Calculated properties

With rev-vdW-DF2//r2SCAN+rVV10, we obtain for the reaction Cr(CO)6 → Cr(CO)5* + CO (neutral ligand's displacement) on hydroxylated monoclinic HfO2(-111), with 2.3 terminal OH and 2.3 bridging OH per nm² (1.31 nm² cell) (remark: not checked against measurements) a reaction energy ΔE, separated reactants → separated products of 0.42 eV, a reaction energy from separated reactants to adsorbed products, before desorption of -0.13 eV and a product desorption energy of 0.55 eV.
With HSE06+rVV10 on r2SCAN+rVV10 geometries, we obtain for single Cd atom on freestanding 1T-HfSe2 monolayer with two Se vacancies at nearest sites on opposite faces (remark: not checked against measurements; the empty opening is metastable) an activation energy for penetration of the sheet from the site where it lands of 1.21 eV and a trans-sheet penetration energy barrier measured from the deepest adsorption or binding site of 1.29 eV.